According to DFT-HSE06, cadmium orthoborate (space group P-1, no. 2) has a computed smallest direct band-gap energy Eg,dir of 3.59 eV and a computed energy gap including spin-orbit interaction of 3.35 eV.
According to the study of a defect (r2SCAN+rVV10, against HSE06's band edges), a Sb dopant on a Se site in ordered Mg0.5Cd0.5Se (space group P-4m2, no. 115) has a ΔEf of the defect at midgap under optimal growth conditions for its formation of 1.87 eV.
According to DFT-r2SCAN, a neutral Sr vacancy in Sr2Au3In2 (space group Cmcm, no. 63) (strontium chemical potential at its upper limit) has a defect formation enthalpy ΔHf of 2.40 eV.
According to an optimally tuned hybrid (PBE-based, with a spin-orbit correction), Sr2ZnN2 (space group I4/mmm, no. 139) has a computed smallest vertical gap minus fundamental gap at the optimally tuned hybrid level of 0.00 eV.
According to DFT-r2SCAN, a neutral Cu vacancy in CuGaTeS (space group Cc, no. 9) (copper chemical potential at its upper limit) has a defect formation enthalpy ΔHf of 0.29 eV.
According to DFT-r2SCAN, ordered Ta0.5Nb0.5Tc(331) (space group Fm-3m, no. 225) has a surface energy of 3.27 J/m².
At the RPBE level, Ti3WC4(01-18) (space group R-3m, no. 166) shows a RPBE molecular adsorption energy of H2O of -0.31 eV.
According to DFT-r2SCAN, K2HgGeTe4 (space group I-42m, no. 121) has a formation energy per atom of -0.64 eV per atom.
According to r2SCAN+rVV10, Hf3C2 (space group Fddd, no. 70) has a theoretical density of 12.55 g cm⁻³, a signed distance to the hull of all other phases (positive above) of -12 meV per atom, a cohesive energy of the solid of 8.05 eV per atom and a Fermi-level density of states of 0.28 per eV per atom.
According to the study of a defect (r2SCAN+rVV10, against HSE06's band edges), a native Ag interstitial in Ag2CdSnTe3S (space group Cm, no. 8) has a ΔEf of the defect at midgap under optimal growth conditions for its formation of 0.66 eV and a midgap interstitial formation energy E_form relative to the elemental phase of 0.54 eV.
According to r2SCAN, against HSE06's band edges, Co at an interstitial site in Sn3GeO5 (space group P21, no. 4) has a donor depth below Ec of 1.23 eV, an acceptor transition level relative to the valence band maximum of 1.09 eV and a deepest defect transition level, from the nearer of the VBM and CBM of 1.09 eV.
At the the study of a defect (r2SCAN, against HSE06's band edges) level, a Sc dopant on a Sn site in stannic sulfide (space group Fd-3m, no. 227) shows a ΔEf of the defect at midgap under optimal growth conditions for its formation of 1.03 eV.
According to DFT-HSE06, SmBi3O4Cl4 (space group P4mm, no. 99) has a theoretical density of 7.20 g cm⁻³ and a signed distance to the hull of all other phases (positive above) of 9 meV per atom.
According to DFT-r2SCAN, Zr4ON3 (space group Cmmm) has a B0 of 240 GPa.
According to r2SCAN+rVV10, Cd11Zn4ZrTe16 (space group I-42m, no. 121) has a V/N of 33.1 Å³/atom.
At the DFT-r2SCAN level, TaVGeC (space group P-3m1, no. 164) shows a net magnetic moment μ of 0.00 μB/atom.
According to DFT-r2SCAN, La4ScN4 (space group I4/m, no. 87) has an elongation of the equilibrium morphology of 1, a flatness of the equilibrium crystal habit of 1.47, a proportion of the equilibrium particle surface occupied by the dominant facet type of 51 %, an average surface energy γ_avg of the Wulff particle of 0.63 J/m², an energy of formation for a particle 5 nanometres in size of -1.281 eV per atom and a sphericity of the Wulff shape of 0.90.
According to DFT-r2SCAN, Zr2TiN(10-10) (space group P63/mmc, no. 194) (slab: large) has an E_ads(F) from r2SCAN of -3.398 eV.
At the DFT-r2SCAN level, Ni5Ir6 (space group P-1, no. 2) shows a formation energy per atom of 0.01 eV per atom.
At the DFT-r2SCAN level, Ca8NiPt7F48(10-11) (space group R-3, no. 148) (spin-restricted) (remark: perhaps lowered by a distortion) shows a surface energy of 0.71 J/m².
At the DFT-r2SCAN level, cobalt diarsenide (space group P21/c, no. 14) shows a B0 of 142 GPa.
According to the study of doping limits (r2SCAN, against HSE06's band edges), Y3IrO6 (space group R-3) has an n-type Fermi-level pinning position below the conduction band edge of 2.89 eV and a p-type doping limit relative to the valence band maximum of -1.16 eV.
At the r2SCAN+U level, the (011) surface of Y7GaCr8Te8O48 (space group P-1) (remark: may be polar) shows a surface energy of 1.31 J/m².
At the r2SCAN+rVV10 level, Hf2Ag(112) (space group I4/mcm, no. 140) shows a work function φ of 4.09 eV.
At the DFT-r2SCAN level, Sc2MnNi3(10-10) (space group P63/mmc, no. 194) shows a surface energy of 1.91 J/m².
At the HSE06 with spin-orbit coupling where it matters, averaged at 300 K, over all directions level, SrMg2As2 (space group P-3m1) shows a HSE06 mean hole effective mass mh* of 0.59 m_e.
At the DFT-r2SCAN level, Zn8RuTa7O28 (space group P1, no. 1) shows an elastic shear modulus of 56 GPa and a Young's modulus of 146 GPa.
According to DFT-r2SCAN, InRh2S4 (space group Fd-3m, no. 227) has a formation energy per atom of -0.61 eV per atom.
At the r2SCAN+rVV10 level, Ca3Al3N5 (space group P-1, no. 2) shows a V/N of 13.1 Å³/atom.
According to r2SCAN+rVV10, Hg2In2S(20-25) (space group R-3m, no. 166) has a work function φ of 4.08 eV.
At the DFT-r2SCAN level, Sc2Co2Ni15 (space group R-3m, no. 166) shows an RMS Fermi velocity vF,rms of 2.33 10⁵ m/s, a plasma energy along the a direction of 3.29 eV, a b-axis plasma frequency of 3.29 eV and a plasma frequency along the c axis of 3.41 eV.
At the r2SCAN, with faces that a learned potential relaxed and DFT didn't level, LaB2C (space group R-3m) shows a formation energy of a 5 nm nanoparticle from MLIP-relaxed slabs (no DFT relaxation) of -0.369 eV per atom.